First-principles data

| Formula | System | Method | Remark | Initial-state Ga 1s binding-energy shift (relative to its element's mean in the defect-free film) [eV] | Initial-state Ga 1s binding-energy shift (relative to the same atom without the defect) [eV] |
|---|---|---|---|---|---|
| a-InGaZnO4 model prepared by cooling at 3 K/ps | Ga atom (bonded to 4 O; 2.79 Å from the defect) at an O vacancy holding two H (charge 0; as two H on metals; the missing O was bonded to 3 In and 1 Zn; nearest metals Zn at 1.9 Å, In at 2.2 Å, In at 2.2 Å, In at 2.3 Å and Ga at 3.1 Å) | r2SCAN | not checked against measurements; a learned potential made the glass; with the core hole its sign may differ | -0.25 | 0.19 |